- BiCl3, sheet, -1.2% biaxial strain in its plane: PBEsol+D3 electron affinity 4.22 eV
- zinc-blende SiGe, +0.5% equibiaxial strain in (001): GW (G0W0@LDA) calculated E_g^dir 2.137 eV
- Zr₃HfO₈ (#25), +3% uniaxial strain parallel to [001]: HSE06@PBE calculated VBM–CBM gap 6.27 eV
- Mg₄TiSnO₈ (#10): GGA-PBEsol (remark: doubtful) hole effective mass (harmonic mean over directions) 1.192 m_e
- AgNbO₃ (#12): GGA-PBEsol volumetric mass density 5.105 g/cm^3, mean nearest-neighbor separation 1.981 angstrom, a 5.478 angstrom, unit-cell edge length b 9.313 angstrom, length of lattice vector c 6.658 angstrom, mean bond length between the Ag site and its 4 nearest neighbours 2.487 angstrom [measured: AgNbO3 (perovskite type): density = 6.782 g/cm³ (X-ray cell volume)]
- TlGaPAs (R3m): rSCAN (remark: doubtful) DOS within ~0.2 eV of E_F 0.031 states/eV per atom
- Mg₃SnZr₂O₉ (#65), P = 12 GPa: vdW-DF-C09 CBM effective mass 0.35 m_e
- MnFeSi (P63/mmc), on the lattice of MnFeGe: r2SCAN meta-GGA net spin moment 1.77 μB/atom
- CePdGa6 (P4/mmm), -2% biaxial strain in the (100) plane: SevenNet-0 (machine-learned potential) strain energy per atom 3.823 meV/atom, mean in-plane stress (negative in compression) -1.687 GPa
- CaMgCl₄ (#123): DFT-LDA (remark: doubtful) hole effective mass (harmonic mean over directions) 0.871 m_e
- Ba₂TiSnO₆ (#123), +1% uniaxial strain parallel to [001]: PET-MAD-S 1.6 (machine-learned potential) strain energy per atom 1.040 meV/atom, axial stress under uniaxial loading (tensile positive) 2.450 GPa
- Sc₂InGaO₆ (#164): GGA-PBEsol lowest optical phonon frequency at Γ (imaginary shown as negative) 68.92 cm^-1
- CaNi₂O₄ (#88), +3.6% biaxial strain in (001), no Poisson relaxation: GGA-PBEsol mean nearest-neighbor separation 1.914 angstrom, minimum first-shell distance around Ca 2.496 angstrom, longest Ca–X distance (X = first-shell neighbor) 2.500 angstrom
- TiTe₂, two-dimensional structure: HSE06 hybrid DFT calculated VBM–CBM gap 0.00 eV
- AuInSn₂ (#164): PET-MAD-S 1.6 (machine-learned potential) single-crystal elastic constant C44 13.60 GPa, Hill-averaged Poisson ratio 0.358, isotropic aggregate V_P 2.717 km/s, v_t (polycrystal) 1.279 km/s, Debye temperature (elastic) 144.0 K
- NiFe (#166), -1% uniaxial strain parallel to [0001]: GGA-PBEsol average transverse strain 0.217 %
- TaWN₂ (#25), +1.5% equibiaxial strain in (001): r2SCAN meta-GGA DOS within ~0.4 eV of E_F 0.390 states/eV per atom, strain energy per atom 12.00 meV/atom, mean in-plane stress (negative in compression) 11.91 GPa
- Mn2Ni3Zn (P4/mmm): MACE-MPA-0 (machine-learned potential) average volume per atom 12.4 Å^3/atom
- Ba₂NbSnO₆ (#87), at the lattice parameters of Sr₂NbSnO₆: GGA-PBEsol DOS within ~0.2 eV of E_F 0.783 states/eV per atom
- HfTiVN₃ (#164), P3̄m1 chemical order, 33% hetero-pairs: r2SCAN meta-GGA E_form -1.69 eV/atom
- InGaAlP₃ (#44): GGA-PBEsol hole effective mass (harmonic mean over directions) 0.235 m_e
- MgCdZnTe₃ (#156): SevenNet-l3i5 (machine-learned potential) lowest optical phonon frequency at Γ (imaginary shown as negative) 27.81 cm^-1
- AlB₃P₄ (#38): DFT-LDA (remark: doubtful: it includes the strain energy of another functional's geometry) E_form 0.23 eV/atom
- AgAl₅S₈ (#216): GGA-PBE calculated VBM–CBM gap 1.26 eV
- SiCO₄ (#65): DFT-LDA calculated E_g^dir 2.592 eV
- GaAlN2 (P3m1): GW (G0W0@LDA) calculated E_g^dir 4.360 eV
- Nb₂V₂GeSi (#99): SevenNet-l3i5 (machine-learned potential) lowest optical phonon frequency at Γ (imaginary shown as negative) 102.3 cm^-1
- WMoN₂ (#26): optB86b-vdW DOS within ~0.2 eV of E_F 0.418 states/eV per atom
- InGaO₃ (#8): GGA-PBE (remark: doubtful) hole effective mass (harmonic mean over directions) 5.546 m_e
- BiVBr₆, two-dimensional structure, uniaxial ε = +1% along the shortest lattice translation: GGA-PBE maximum local spin moment 1.929 μB, strain energy per atom 0.187 meV/atom, uniaxial stress as force per unit width (positive for tension) 0.127 N/m
- Hg₂STe (#156), -0.5% equibiaxial strain in (0001): Stillinger-Weber (force field) average volume per atom 28.9 Å^3/atom
- V3InO6 (R3): GGA-PBEsol average volume per atom 10.5 Å^3/atom